Ru2PdNi3GeSi2 (space group Ama2), P = 1.5 GPa / PET-OMat-S (machine-learned potential) / average volume per atom 12.6 Å^3/atom
Y2Fe2In (space group Cmmm), -1.6% (010) biaxial strain / SevenNet-l3i5 (machine-learned potential) / average volume per atom 20.9 Å^3/atom
SbGaO2Se (space group P4mm), -0.75% biaxial strain in the (001) plane / r2SCAN0 / energy at which optical absorption first reaches 10 per micrometre 3.901 eV / reflectance at 589 nm 20.74 % / refractive index at 589 nm 2.672 / imaginary refractive index (589 nm) 0.000 / refractive index at 193 nm 2.600 / imaginary refractive index (193 nm) 1.753
KSrGeO3F (space group P-6m2) / vdW-DF / theoretical direct band gap 2.898 eV
alpha-WB, uniaxial strain ∥ [100]: +4.5% / TM / reflectance at 589 nm 61.21 % / refractive index at 589 nm 3.411 / imaginary refractive index (589 nm) 3.964 / refractive index at 193 nm 2.208 / imaginary refractive index (193 nm) 2.558
RbF5 (space group I4_1/amd) / HLE17 / electron band mass 0.56 mₑ
RbCrTeO6 (space group P312) / HSE06 / theoretical bandgap 2.46 eV
Co3CuInSb (space group P3m1) / vdW-DF-cx / theoretical bandgap 0.00 eV
Co2Ru4Ni6Cu3 (space group C2/m), uniaxial strain ∥ [010]: -0.75% / r2SCAN / magnetization M 0.47 μ_B/atom
SnGe4SiN8 (space group Pm), [100]–[010] shear strain: +3.6% / PBEsol / E(ε) − E(0) 2.593 meV atom⁻¹ / tangential stress 1.766 GPa
Cu2ZnGeS2Te2 (space group C2), +1.2% (001) biaxial strain / HSE06 / first-shell Cu bond distance (max.) 2.340 angstrom / out-of-plane strain normal to (001) -1.122 %
HfTi2Cu (space group P4/mmm) / PET-OMat-S (machine-learned potential) (remark: without LO-TO splitting) / top zone-centre optical mode 222 1/cm